Computed values

crystal & theory & remark & result \\
\hline
interface between Ca$_5$Sb$_3$ and CdSe(0001) & r2SCAN with HSE06 band edges & this method failed its lab check & electron barrier -0.33 eV; hole barrier 1.74 eV \\
crystalline TaW on amorphous HfO2 with 2 O/nm² between them & r²SCAN & a learned potential made the glass; this method failed its lab check & effective work function 3.939 eV \\
interface between NiSi$_2$ and In$_2$AsP(001) & r2SCAN with HSE06 band edges & this method failed a lab check: a barrier's change between two contacts on one III–V crystal; this method failed a lab check: a barrier's change between two nitrides or other such compounds on Si or Ge & electron barrier 0.16 eV; hole barrier 0.59 eV \\
F-43m ZnS(100) on Pnma CaMnO3(010) & r2SCAN+rVV10 & - & work of separation 1.47 J/m²; shortest distance across 2.02 Å; interface dipole -0.97 eV \\